r²SCAN gives the antipolar Pbca phase of HfO$_{2}$ with Sc substituted on 6.25% of the cation sites and 1.56% of the O sites vacant for charge compensation (clamped to the polar phase's (001) plane at +2% biaxial strain, in its own lowest orientation, one quasi-random Hf30Sc2O63 cell) (remark: not checked against measurements) an energy referenced to the polar Pca21 film of -20.4 meV per formula unit.
rev-vdW-DF2 predicts that the band of the Ge-H stretch of GeH3 bonded to Ir (2 modes per cell) at the reacting site after the step GeH4 → GeH3* + H* on clean Ir(111) surface (1.0 nm² cell) (remark: the product may have lower forms) has an average interatomic distance in the bonds that stretch of 1.548 Å.